According to PBEsol, ZnHgCdTe3 (P3m1, No. 156) (-1.2% biaxial strain in the (0001) plane) has an average volume per atom of 31.7 A^3/atom. According to PBE, HgInAsS3 (Cc, No. 9) (-0.75% biaxial strain in the (001) plane) has an electron effective mass of 0.62 mₑ. At the PBE level, brezinaite (Cr3S4) (C2/m) (remark: not the ground state) shows a calculated energy band gap of 0.00 eV. At the PET-MAD-S 1.6 (machine-learned potential) level, Ru2TiHfO8 (P2/m, No. 10) shows an arithmetic mean of the Voigt and Reuss shear moduli of 92.19 GPa, a VRH-averaged elastic modulus E of 242.4 GPa, a polycrystalline Poisson's ratio ν (Hill average) of 0.315, a speed of sound (longitudinal, polycrystalline) of 6.996 km/s, a vt (polycrystal) of 3.637 km/s and a ΘD (elastic) of 544.1 K.